Formula	Symmetry	Method	Surface energy [J/m²]
Al2BeN4Si (100)	I-4	r2SCAN meta-GGA	4.55